Computed values

Within r²SCAN, Ti at the Σ7 (321)[-111] symmetric tilt grain boundary in fcc Cu (substituting for Cu, 4.18 solute atoms per nm²) (remark: the solute changed the boundary's structure) is found to have a shortest Ti-Cu distance of 2.58 Å, a Bader charge of the Ti solute of 1.44 e and an expansion normal to the boundary, relative to the clean one of 0.04 Å.